DFT results

[r²SCAN+U] CrO(PO4) in No. 9: hole mass (at 11° from [10−1]) = 3.2 m_e, hole mass (along b) = 3.7 m_e, hole mass (at 6° from [101]) = 7.3 m_e
[r²SCAN+rVV10] Hg2PBr in No. 51: hole mass (along b) = 0.17 m_e, hole mass (along a) = 1.6 m_e, hole mass (along c) = 28 m_e
[r2SCAN] NaLi2LaCl6 in No. 146: hole mass (in the ab plane) = 13 m_e, hole mass (along c) = 4.0 m_e
[r²SCAN+rVV10] Tl2InSbCl6 in No. 146: hole mass (in the ab plane) = 1.4 m_e, hole mass (along c) = 1.7 m_e
[r2SCAN] Ba3Rh(CN)3 in No. 176: hole mass (in the ab plane) = 3.1 m_e, hole mass (along c) = 0.87 m_e
[r2SCAN] ilmenite CdTiO3 in No. 148: hole mass (in the ab plane) = 1.9 m_e, hole mass (along c) = 2.5 m_e
[r2SCAN] LiMgPS4 in No. 82: hole mass (in the ab plane) = 1.9 m_e, hole mass (along c) = 1.9 m_e
[r2SCAN] ordered Hf0.75Zr0.25O2 in No. 121: hole mass (in the ab plane) = 2.5 m_e, hole mass (along c) = 1.4 m_e
[r2SCAN] BaGeTeO6 in No. 188: hole mass (in the ab plane) = 3.0 m_e, hole mass (along c) = 1.8 m_e
[r²SCAN+rVV10] U2SnS6 in C2/m: hole mass (at 7° from the normal to the ab plane) = 1.1 m_e, hole mass (along b) = 1.8 m_e, hole mass (at 7° from a) = 15 m_e
[r2SCAN] Fr2NaGa3F12 in No. 166: hole mass (in the ab plane) = 23 m_e, hole mass (along c) = 9.4 m_e
[r2SCAN] CsRbZnF5 in No. 47: hole mass (along a) = 0.84 m_e, hole mass (along b) = 20 m_e